BaCuAlSi2 (I-4m2); HSE06 (remark: doubtful: it includes the strain energy of another functional's geometry); formation energy: -0.32 eV per atom
NaAg2BiCl6 (R3); PBEsol (remark: doubtful); hole mass (harmonic mean over directions): 1.514 m_e